Simulation summary

| compound | symmetry | method | remark | Sc2AsSb–Sc2PSb mixing energy (P4/mmm endmembers as reference) [meV/atom] |
|---|---|---|---|---|
| tetragonal Sc4AsPSb2 | P4/mmm | rev-vdW-DF2 | doubtful: it includes the strain energy of another functional's geometry | 2.045 |